DFT results

1. W3Ni2N (P4132): optPBE-vdW mean density of states in a window of roughly ±0.4 eV centred on E_F 0.576 states/eV per atom
2. WRu5 (P-62m): PBEsol+DMFT max. long-lived d moment (PM state) 0.095 μB, largest instantaneous d-shell moment m_inst 1.566 μB, ratio of the quasiparticle effective mass to the band mass 1.151
3. Cu2TiTe3, two-dimensional (2D) nanosheet: DFT (PBEsol) work function 4.30 eV
4. MgLaCuGa (F-43m), lead substitutional on magnesium (PbMg), 1 in 8: r2SCAN+rVV10+SOC mean density of states in a window of roughly ±0.4 eV centred on E_F 0.409 states/eV per atom
5. U2Fe2Sn (P4/mbm), (100) surface, 10.8 Å film: DFT (PBEsol) average nearest-neighbor distance ⟨d_NN⟩ 2.525 angstrom, height difference between the highest and lowest nuclei in the film 8.983 angstrom, shortest interatomic contact 2.469 angstrom
6. Ge7C5 (Cm), aluminum substitutional on germanium (AlGe) (site 5 of 7), 1 in 21: r2SCAN+rVV10 mean density of states in a window of roughly ±0.4 eV centred on E_F 0.100 states/eV per atom
7. Nb4B2SnGe (P-6m2), neutral oxygen interstitial defect (O_{i}), 32-atom cell, from the pure elements: MACE-MPA-0 (machine-learned potential) formation energy -1.12 eV
8. TlCO2H, (001) film, about 9 Å thick, with Se for the outermost O: r2SCAN meta-GGA E_vac − E_CBM 3.59 eV
9. CsCl-type SmRh: OFR2 magnetic moment per atom 2.68 μ_B/atom
10. Ca2PdAu(110) surface (Fm-3m), 5.0 Å film: DFT (PBEsol) surface energy per unit area 0.69 J m⁻²
11. TiGeSe6 (P-1), vanadium substitutional on titanium, 1 in 4: MACE-MPA-0+D3(BJ) (machine-learned potential) substitution energy E_sub 1.42 eV
12. TaNb2Mo2Si10 (Fmmm), neutral Nb-on-Mo antisite, 45-atom cell, from the pure elements: r2SCAN-L (remark: doubtful: it includes the strain energy of another functional's geometry) formation energy 0.00 eV
13. RbBeF3 (P212121): HSE06 hybrid DFT volume 17.0 Å3/atom
14. Sr2IrZn (R3m): r2SCAN meta-GGA length of lattice vector a 4.342 angstrom, unit-cell edge length c 23.97 angstrom
15. MgYGe (I4/mmm), tin substitutional on germanium (SnGe), 1 in 10: r2SCAN meta-GGA length of lattice vector a 4.205 angstrom, unit-cell edge length c 15.33 angstrom, mean dopant–neighbour distance over the 9 closest atoms 3.047 angstrom, ΔV/V (per-atom volumes) 1.536 %
16. In6P2As3Sb (P-4m2), tellurium substitutional on antimony (TeSb), 1 in 4: r2SCAN meta-GGA length of lattice vector a 4.335 angstrom, unit-cell edge length c 18.40 angstrom, mean dopant–neighbour distance over the 4 closest atoms 2.899 angstrom, ΔV/V (per-atom volumes) 0.792 %
17. K2OsO2Cl4(101) surface (I4/mmm), 10.8 Å film: DFT (PBEsol) ionization potential 5.93 eV
18. Mg3Sc2SiO8 (Cm), Bi substituting for Mg (site 1 of 3), 1 in 6: DFT (PBEsol) (remark: doubtful: this method may have relaxed the cell to another structure than the given one) calculated largest gap near E_F 2.810 eV, calculated gap between the highest occupied and lowest unoccupied levels 0.281 eV
19. Hf5Mo5Ge6 (P321), neutral molybdenum-on-hafnium antisite (MoHf) (8-fold site), 32-atom cell: HSE06 hybrid DFT mean density of states in a window of roughly ±0.4 eV centred on E_F 0.493 states/eV per atom
20. MgCd2Ga (Cmcm): vdW-DF3-opt1 (remark: doubtful: it includes the strain energy of another functional's geometry) enthalpy of formation -0.04 eV/atom
21. Sc3GaO (P63/mmc), In substituting for Ga, 1 in 6: OFR2 (remark: doubtful: it includes the strain energy of another functional's geometry) substitution energy E_sub 0.12 eV
22. Ba2InGaO5 (Ima2): WC (remark: doubtful: it includes the strain energy of another functional's geometry) enthalpy of formation -2.23 eV/atom
23. Co2ZrTi2Ge4 (C2/m): mBEEF calculated bandgap energy 0.00 eV
24. KYSiSe4 (P2_1): DFT (PBEsol) m_e* 0.94 mₑ